* tungstenite (tungsten disulfide) in P6$_3$/mmc, Cl on the S site, 2H polytype, at the measured lattice, charge +1, atom: W with 5 S at 2.39 to 2.40 Å and 1 Cl at 2.47 Å, 2.5 Å from the defect: HSE06 ΔSCF on r2SCAN geometries (remark: such values missed their lab check, which had only other elements) W 4f binding energy shift with respect to the pristine bulk 0.70 eV
* 2H-tungsten diselenide in P6$_3$/mmc, H–O complex (H$_{\mathrm{i}}$–O$_{\mathrm{Se}}$), 2H polytype, at the measured lattice, charge -1, atom: W with 1 O at 2.21 Å and 5 Se at 2.52 to 2.57 Å, 2.2 Å from the defect: PBEsol ΔSCF on r2SCAN geometries (remark: such values missed their lab check, which had only other elements) W 4f binding energy shift with respect to the pristine bulk -0.32 eV